First-principles data

[SevenNet-l3i5 (machine-learned potential)] Pt8RuFe3 (space group C2/m, monoclinic) (remark: not the ground state; doubtful: it relaxed to a cell whose proportions differ from the given one's by over 8%): compression modulus = 255 GPa
[r²SCAN] GaIr2Sr2Si (space group P4mm, tetragonal): unit-cell parameter a = 4.245 angstrom, lattice parameter c = 7.719 angstrom, crystal density = 7.851 g/cm^3, mean nearest-neighbor separation = 2.683 angstrom, average bond length from Ga to its 4 closest atoms = 2.537 angstrom
[MN15-L] beta-magnesium pyrovanadate, -3% biaxial strain in the (010) plane: calculated electronic band gap = 3.6 eV
[SevenNet-l3i5 (machine-learned potential)] SrClBr (space group P21/m, monoclinic): mean atomic volume = 34 Å³ per atom
[PBE0-1/3+SOC] BaPb3F8 (space group Pm-3m): compression modulus = 70 GPa
[HSE] BiVO5 (space group C2/c, monoclinic), +0.75% biaxial strain in the (001) plane: calculated lowest direct bandgap = 2.292 eV
[r2SCANh] TiClI3 (space group P63mc), at 6 GPa: calculated lowest direct bandgap = 2.027 eV
[HSE] Al2InZr (space group I-4m2, tetragonal): calculated electronic band gap = 0.0 eV